First-principles data

DFT (LDA) run on Ti2Ni3Cu3 (space group R32) finished: electronic DOS in a window of about ±0.2 eV centered on the Fermi energy = 0.500 states/eV per atom